First-principles data

At the r²SCAN+rVV10//rev-vdW-DF2 level, the reaction Ru(CO)4* → Ru(CO)3* + CO* on Al/Ru-terminated RuAl(110) (remark: this method puts whole depositions too far uphill; a bond is so stretched that an adsorbate may be little more than its pieces; a ligand is bound by another atom than usual; the slab's lower magnetic state isn't used) shows a reaction energy (each species adsorbed separately) of 0.25 eV.

At the HSE06-D3(BJ)//r²SCAN+rVV10 level, the etch step (*Si)2(*SiH)SiF + HF(g) + H2O(g) → (*Si)(*SiH)SiF2 + *SiH + H2O(g) (HF breaking the Si-Si back bond, with H2O as the proton's relay; doped with P; P in place of a subsurface Si, two bonds from the site) on Si(100)-(2×1):H with one H per dimer atom (1.18 nm² slab model) (remark: not checked against measurements; a state is metallic, and so sensitive to the k-mesh; for very heavy doping, and the dopant's effect is uncertain by about 0.1 eV; its electronic state is in doubt) shows a reaction energy (from the separated reactants to the separated products) of 0.01 eV and a reaction energy (from the separated reactants to the adsorbed products, before desorption) of -0.34 eV.

According to r²SCAN+rVV10//rev-vdW-DF2, *Ni(CO)4 → *Ni(CO)3 + *CO on the Al-terminated (10-11) facet of Ni2Al3 (remark: this method puts whole depositions too far uphill; a bond is so stretched that an adsorbate may be little more than its pieces) has a reaction energy (each species adsorbed separately) of -0.89 eV.

At the r²SCAN+rVV10//rev-vdW-DF2 level, NH* dissociation to H* and N* on the Pt(111) surface (remark: not checked against measurements) shows a reaction energy (each species adsorbed separately) of 0.29 eV.

According to r²SCAN+rVV10, the etch step (*Ge)2GeF2 + Br(g) → (*Ge)GeBrF2 + *Ge• (Br• breaking the Ge-Ge back bond; once the site has reacted with 1 F2) on F-terminated Ge(100)-(2×1), one F per dimer atom (A = 1.28 nm² per surface cell) (remark: not checked against measurements; without the halogen atom's spin-orbit coupling) has a reaction energy (from the separated reactants to the product, at the best site found) of -1.43 eV.

At the rev-vdW-DF2//r²SCAN+rVV10 level, the reaction Ta(NMe2)5 → Ta(NMe2)4* + NMe2* (dissociative adsorption) on clean α-quartz SiO2(0001) terminated with Si–O–Si bridges (lateral cell size 1.44 nm²) (remark: not checked against measurements; another bond may react more easily; may be largely strain) shows a reaction energy (from the separated reactants to the product) of 2.62 eV.

According to r²SCAN+rVV10//rev-vdW-DF2, the elementary step CCHCHCHCHC* + O* → CCHCHCHCC* + OH* on Ir(100) (remark: not checked against measurements) has a reaction energy (each species adsorbed separately) of -0.50 eV.

At the r²SCAN+rVV10//rev-vdW-DF2 level, the reaction CH3CH2I* → CH2CH2I* + H* on Rh(111) precovered with 1.9 (Cp) per nm² (1.57 nm² cell) (remark: not checked against measurements; an adsorbed state may be short-lived; the slab's lower magnetic state isn't used) shows a reaction energy (each species adsorbed separately) of 0.05 eV.